DFT results

Formula & Symmetry & Case & Method & Remark & Result \\
\hline
LuGa3 & Pm-3m & - & r2SCAN + spin-orbit coupling + Boltzmann transport & the same calculation in r2SCAN missed its lab check & electron mean free path λ at 295 K, from the ρλ product and the phonon-limited resistivity 7.08 nm; electronic mean free path at 295 K, weighted by contribution to the current 7.86 nm \\
Zr adatom on ZrSi(001) (CrB-type, Si/Zr-terminated) & - & ideal, unreconstructed surface & GGA-PBEsol & the same calculation in r2SCAN missed its lab check on pure metals' adatoms; its lowest form is Zr on Si's site plus Si adatom; this ideal face wouldn't be stable in equilibrium & E$_{m}$ (∥ [100]) 2.41 eV; sum of formation and migration energies for diffusion along [100], stoichiometric composition at 300 °C 3.99 eV; E$_{TS}$ − E(lowest metastable state) on the migration path along [100] 1.75 eV; migration barrier across [100] 2.41 eV; Arrhenius activation energy for diffusion (formation + migration) at right angles to [100], stoichiometric material at 300 °C 3.99 eV; saddle-point energy for migration across [100] relative to the path's lowest metastable state 1.75 eV \\
Zr(NEtMe)4 adsorbed on Ru(0001), with a full layer of H in fcc hollows & - & undissociated, 0.63 molecules/nm² & r2SCAN+rVV10 & - & surface deformation energy 0.01 eV; adsorbate preparation energy 0.30 eV; interaction energy of the deformed adsorbate and surface -1.50 eV; adsorption energy contribution from nonlocal vdW correlation -1.08 eV \\
amorphous Ta2O5 with 4.7 OH per nm² & - & reaction C4H12NSi* + H2O → C4H13NOSi + H* at a full inhibitor layer of bis(dimethylamino)dimethylsilane (bound by SiMe2(NMe2)2 + H* → SiC4H12N* + C2H7N; 3.1 per nm²), 1.27 nm² cell & rev-vdW-DF2//r2SCAN+rVV10 & r2SCAN+rVV10 missed its lab check on layers' densities and losses; one patch of a glass that a learned potential made; the slab has a lower form & final-state energy with products adsorbed, relative to reactants at infinite separation -0.41 eV; ΔE$_{r}$ for non-interacting reactants going to non-interacting products 0.46 eV; ΔE$_{des}$ (gaseous product) 0.87 eV \\